Computed values

We ran WC on radium mercury phosphide (RaHg₂P₂) [P3̄m1] and found that its computed energy band gap is 0.00 eV. When lanthanum nickel vanadium oxide (La₂NiVO₆) [R3̄] is calculated with r2SCAN+rVV10 (remark: not the ground state), the computed energy band gap is 0.60 eV. We ran MACE-MPA-0 (machine-learned potential) on Ba₃La₆CoNi₂ intermetallic [P3̄1m] and found that its min. optical phonon freq. at Γ (imag. as negative) is -31.87 cm^-1. When WMoIrRh [Pmmm] is calculated with r2SCAN, the bulk modulus K is 325 GPa.